Calculated properties

Crystal, Symmetry, System, Method, Lowest optical phonon frequency at Γ (imaginary shown as negative) [1/cm]
BiAt3, R-3, -, HSE06+D3(BJ), 28.99
Na2Nb2Se3O, P3m1, -, PBEsol, 29.70
ordered In0.5Al0.5P0.5Sb0.5, Pmc21, -, PET-OMAD-S (machine-learned potential), 33.88
thiourea (CH4N2S), Pnma, at a pressure of 4.5 GPa, PET-OMAD-S+D3(BJ) (machine-learned potential), 94.62
CFN, I4mm, at a pressure of 4 GPa, r2SCAN+D3(BJ), 220.6
iron aluminum silicide (Fe2AlSi), P4/mmm, -, MACE-MPA-0 (machine-learned potential), 191.7
Ta-Pt-Pb compound TaPt6Pb, P4/mmm, -, HSE06, 45.63
ordered NbMn2Ge0.5Si0.5, P4/mmm, -, PBEsol, 152.2
magnesium titanium oxide (Mg6TiO8), Fm-3m, -, PET-OMAD-S (machine-learned potential), 193.2
ScRhGeAl4, P4/mmm, -, HSE06, 128.4
LuFeSi, P-62m, -, PBEsol, 95.89
titanium gallium fluoride (TiGa2F8), C2/m, -, PET-MAD-S 1.6 (machine-learned potential), 35.63
SrCuCd2F8, Cmmm, -, MACE-MPA-0 (machine-learned potential), 52.33
PdFe15, Pm-3m, -, MACE-MPA-0 (machine-learned potential), 142.1
Fe-Ir-Ni-Al compound FeIrNiAl, Pmmm, -, PBEsol, 135.3
Au-In-Sn compound Au2In2Sn, P3m1, -, PET-OMAD-S (machine-learned potential), 60.73
Hf-Pt compound Hf3Pt, Pm-3n, -, PET-OMat-S (machine-learned potential), 68.57
Ag2ZnSnSe2Te2, C2, -, PET-OMat-S (machine-learned potential), 30.01
hafnium platinum silicide (Hf2PtSi2), Immm, -, PBEsol, 106.0
zinc bismuth telluride (ZnBi2Te), R3m, -, rev-vdW-DF2, 23.07
CaNi4Sb2, R-3m, -, MACE-MPA-0 (machine-learned potential), 16.18
In7GaAs5Sb3, R3m, -, PBEsol, 20.09
La2S2Se, R-3m, -, r2SCAN+D3(BJ), 53.96
Mn-Fe-Co compound Mn6FeCo5, Immm, -, MEAM (force field), -29.47
Sr-Pd-Ni compound SrPdNi4, P-6m2, -, PET-OMat-S (machine-learned potential), 79.52
cesium zinc phosphide (CsZnP), P-6m2, -, PET-MAD-S 1.6 (machine-learned potential), 70.76
Ti-Mo-Ni-Pt compound TiMo5NiPt, Pmm2, -, SevenNet-0 (machine-learned potential), 84.03
scandium platinum arsenide (ScPt5As), P4/mmm, -, PBEsol, 84.45
Pt-Ni-Cu compound PtNi2Cu3, Amm2, -, PET-OMat-S (machine-learned potential), 86.35
SrCd4Mg, P4/mmm, -, PBEsol, 54.54
lead mercury oxide (Pb4HgO5), I4/m, -, SevenNet-0 (machine-learned potential), -128.1
tin platinum sulfide (SnPtS4), P-4m2, -, PET-OMat-S (machine-learned potential), 49.89